Calculated properties

LiAuBr2 (R-3m)
functional: DFT-PBEsol
energy of formation: -0.71 eV per atom

CdHgAsCl (P3m1)
functional: DFT (LDA)
remark: doubtful: it includes the strain energy of another functional's geometry
energy of formation: -0.30 eV per atom

HfZrO4 (Cmmm)
functional: DFT (LDA)
energy of formation: -3.81 eV per atom

Sn6SiO8 (P63mc)
functional: DFT-PBE
remark: doubtful: it includes the strain energy of another functional's geometry
energy of formation: -1.54 eV per atom

CuAu-ordered Ga0.5Al0.5N (P-4m2)
functional: optB88-vdW
remark: doubtful: it includes the strain energy of another functional's geometry
energy of formation: -1.14 eV per atom

Fe2GaAs (P21)
functional: DFT-PBE
remark: doubtful: it includes the strain energy of another functional's geometry
energy of formation: -0.01 eV per atom

ordered Ge0.25Si0.75 (C2)
functional: MACE-MPA-0 (machine-learned potential)
energy of formation: 0.15 eV per atom

Pb2SnTiO6 (Pmm2)
functional: DFT-PBE
remark: doubtful: it includes the strain energy of another functional's geometry
energy of formation: -1.81 eV per atom

ScGe2TaO6 (P4/mmm)
functional: DFT-PBEsol
energy of formation: -2.08 eV per atom

ordered Al0.5In0.5As (P4/mmm)
functional: SCAN
remark: doubtful: it includes the strain energy of another functional's geometry
energy of formation: 0.10 eV per atom

Sr2NbZrO6 (P4/mmm)
functional: DFT-PBE
energy of formation: -3.05 eV per atom

T1-phase NaNbO3 (Cmcm)
functional: SevenNet-0 (machine-learned potential)
energy of formation: -2.44 eV per atom
experiment: NaNbO3 (orthorhombic, Pbcm): formation enthalpy = -1287 kJ/mol (298 K)